Calculated properties

We ran r2SCAN on interstitially incorporated Mo in amorphous Hf2Si2O5N2 (charge +4, Fermi level at mid-gap, mean over cells' lowest sites) (remark: not checked against measurements; a learned potential made the glass) and found that its solution energy with bulk molybdenum as the reference state is 3.50 eV and its insertion energy relative to an isolated Mo atom is -2.11 eV. When a Pt_{i} center in C1 N1 Ti2 (No. 141) (an ordered alloy) is calculated with RPBE on r²SCAN geometries (remark: not checked against measurements; it pushes an atom of N off its site), the E_sol(Pt) vs. bulk Pt is 8.56 eV. When a Fe_{i} center in Mo3 Si1 (No. 223) is calculated with optB86b-vdW on r²SCAN geometries (remark: not checked against measurements), the E_sol(Fe) vs. bulk Fe is 4.46 eV. When Ag on Ta's site in Ta5N6 (P63/mcm) (the lowest of the inequivalent sites) is calculated with r2SCAN (remark: not checked against measurements; the ideal crystal is unstable in this method), the defect formation energy of dissolved Ag, chemical potentials fixed by bulk Ag and bulk Ta is 3.58 eV.